{"compound": "HgGeNAs", "space_group": "P3m1", "system": "(11-20)-oriented surface, 7.7-Å-thick slab", "method": "PBE", "average nearest-neighbor distance [Å]": 2.063, "slab thickness d between the centres of the outermost atoms [Å]": 6.420, "shortest interatomic distance [Å]": 1.768}
{"compound": "ScAlN2", "space_group": "P4/mmm", "system": "(110)-oriented surface, 10.7-Å-thick slab", "method": "PBEsol", "average nearest-neighbor distance [Å]": 2.079, "slab thickness d between the centres of the outermost atoms [Å]": 8.693, "shortest interatomic distance [Å]": 1.977}
{"compound": "Ga2SeS", "space_group": "P-3m1", "system": "2D sheet, 2L", "method": "PBE+D3(BJ)", "average nearest-neighbor distance [Å]": 2.410, "height difference Δz between the highest and lowest atoms [Å]": 12.64, "mean interlayer distance [Å]": 7.999}
{"compound": "TaPbS2", "space_group": "P6_3/mmc", "system": "(11-20)-oriented surface, 4.9-Å-thick slab", "method": "LDA", "average nearest-neighbor distance [Å]": 2.491, "slab thickness d between the centres of the outermost atoms [Å]": 3.511, "shortest interatomic distance [Å]": 2.340}
{"compound": "InGaAlN3", "space_group": "P2_1", "system": "(001)-oriented surface, 4.9-Å-thick slab", "method": "LDA", "average nearest-neighbor distance [Å]": 1.854, "slab thickness d between the centres of the outermost atoms [Å]": 3.495, "shortest interatomic distance [Å]": 1.779}
{"compound": "galena (PbS)", "space_group": "Fm-3m", "system": "(110) surface, 10.4 Å film", "method": "PBEsol", "average nearest-neighbor distance [Å]": 2.831, "slab thickness d between the centres of the outermost atoms [Å]": 8.133, "shortest interatomic distance [Å]": 2.797}
{"compound": "SnGeBi4Te8", "space_group": "C2/m", "system": "2D sheet, 1 layer thick", "method": "rev-vdW-DF2", "average nearest-neighbor distance [Å]": 3.057, "height difference Δz between the highest and lowest atoms [Å]": 11.22, "a-axis lattice constant [Å]": 4.374, "length of lattice vector b [Å]": 7.590}
{"compound": "CoNiSi2", "system": "(010) film, about 12 Å thick (on the ordered crystal's own axes), with Ir for the outermost Co", "method": "PBEsol", "average nearest-neighbor distance [Å]": 2.268, "height difference Δz between the highest and lowest atoms [Å]": 10.82, "substituent–host NN distance in the slab [Å]": 2.268}
{"compound": "NbMo2", "space_group": "P-3m1", "system": "(10-10)-oriented surface, 10.5-Å-thick slab", "method": "PBEsol", "remark": "doubtful: the cells may differ in a second way, such as a distortion that only some of them made, so their differences needn't come from the stated change", "average nearest-neighbor distance [Å]": 2.548, "slab thickness d between the centres of the outermost atoms [Å]": 8.455, "shortest interatomic distance [Å]": 2.505}
{"compound": "NbSnS3Se", "space_group": "Cm", "system": "2D sheet, 2L", "method": "r2SCAN+D3(BJ)", "average nearest-neighbor distance [Å]": 2.476, "height difference Δz between the highest and lowest atoms [Å]": 8.996, "mean interlayer distance [Å]": 5.908}
{"compound": "hexagonal CsMgCl3", "space_group": "P6_3/mmc", "system": "(11-20)-oriented surface, 11.2-Å-thick slab", "method": "PBE", "average nearest-neighbor distance [Å]": 2.701, "slab thickness d between the centres of the outermost atoms [Å]": 10.74, "shortest interatomic distance [Å]": 2.449}
{"compound": "La2Ni2In", "space_group": "P4/mbm", "system": "(100) surface, 7.5 Å film", "method": "r2SCAN", "average nearest-neighbor distance [Å]": 2.591, "slab thickness d between the centres of the outermost atoms [Å]": 6.584, "shortest interatomic distance [Å]": 2.443}
{"compound": "Fe2SSe", "space_group": "P4mm", "system": "2D sheet, 2L", "method": "PBE+D3(BJ)", "remark": "doubtful", "average nearest-neighbor distance [Å]": 2.189, "height difference Δz between the highest and lowest atoms [Å]": 7.734, "mean interlayer distance [Å]": 5.129}
{"compound": "CoAl6", "system": "(100) film, about 9 Å thick ({310} on the underlying cubic axes), with Ru for the outermost Al", "method": "PBE", "average nearest-neighbor distance [Å]": 2.478, "height difference Δz between the highest and lowest atoms [Å]": 6.420, "substituent–host NN distance in the slab [Å]": 2.414}
{"compound": "In3Se2S", "space_group": "Cm", "system": "2D sheet, 2L", "method": "PBE+D3(BJ)", "average nearest-neighbor distance [Å]": 2.594, "height difference Δz between the highest and lowest atoms [Å]": 13.69, "mean interlayer distance [Å]": 8.255}
{"compound": "As2Te3", "space_group": "C2/m", "system": "2D sheet, 2L", "method": "PBE+D3(BJ)", "average nearest-neighbor distance [Å]": 2.740, "height difference Δz between the highest and lowest atoms [Å]": 13.25, "mean interlayer distance [Å]": 7.052}